First-principles data

intermetallic RbSr2Ca3 (P4/mmm, #123) was studied in DFT (PBEsol), where its volume equals 49.6 Å³ per atom.
Within DFT (r2SCAN), W4Nb3Mo (Cm) (+1.5% biaxial strain in the (001) plane) is found to have a volume of 16.8 Å³ per atom.